CsCl-type LuPd in Pm-3m by TASK (remark: not checked against measurements) → specific Sharvin conductance, (001) plane 0.797 ×10¹⁵ S/m², specific Sharvin conductance, (110) plane 0.901 ×10¹⁵ S/m², specific Sharvin conductance, (111) plane 0.942 ×10¹⁵ S/m², direction-averaged specific Sharvin conductance 0.892 ×10¹⁵ S/m²
PtPb2 in I4/mcm, r2SCAN-relaxed structure by PBEsol → specific Sharvin conductance, (001) plane 0.443 ×10¹⁵ S/m², specific Sharvin conductance, (100) plane 0.593 ×10¹⁵ S/m², specific Sharvin conductance, (110) plane 0.594 ×10¹⁵ S/m², specific Sharvin conductance, (101) plane 0.511 ×10¹⁵ S/m², specific Sharvin conductance, (111) plane 0.535 ×10¹⁵ S/m²